Simulation summary

WC run on Ni2GaSnAl (P2/m, no. 10), superlattice period 1 + 1 finished: electronic DOS in a window of about ±0.4 eV centered on the Fermi energy = 0.260 states/eV per atom